Within PET-OMAD-S (machine-learned potential), Hf₂TiPd₄As₄ (Pm, monoclinic) is found to have a volume of 17 Å³/atom.

Within PBEsol, Pt₃RhCo₆ (P3m1, trigonal) is found to have a volume of 12 Å³/atom.

ZnPbGe₄N₂ (P6̄m2, hexagonal) was studied in r2SCAN+rVV10, where its volume equals 18 Å³/atom.

La₄AgSe₇ (C2/m, monoclinic) was studied in PBEsol, where its volume equals 27 Å³/atom.

Within r²SCAN, SrCu₂O₂ (I4₁/amd, tetragonal) is found to have a volume of 15 Å³/atom.

Within MACE-MPA-0 (machine-learned potential), Pb₃SrTa₂Se₉ (P3̄m1, trigonal) is found to have a volume of 32 Å³/atom.

Within LDA, In₄NPSb₂ (R3m, rhombohedral) ((0001)-plane biaxial strain: -3%) is found to have a volume of 26 Å³/atom.

Ti₅NbC₂As₂ (Amm2, orthorhombic) was studied in PET-OMat-S (machine-learned potential), where its volume equals 14 Å³/atom.